1. LaCu2Au (Cmcm): r2SCAN free-carrier plasma energy without interband screening 4.26 eV, smallest eigenvalue of the unscreened plasma frequency tensor 3.38 eV, lowest bulk plasmon energy 11.88 eV, plasmonic figure of merit −ε′/ε″ at 633 nm 0.42, absorptance averaged over the solar spectrum in the opaque limit 37 %, luminous transmittance of a 10 nm thick film 33 %